According to DFT (r2SCAN), ordered Ba2SiSe0.5S3.5 in P1, triclinic has an atomic volume of 28 A^3/atom. According to rVV10, SrPb2Br6 (strontium lead bromide) in C2/m, monoclinic has an atomic volume of 36 A^3/atom. At the optB88-vdW level, intermetallic Pt3NiAl4 in P4/mmm, tetragonal shows an atomic volume of 14 A^3/atom. According to DFT (PBEsol), Mg2ZrRh in I4/mmm has an atomic volume of 19 A^3/atom.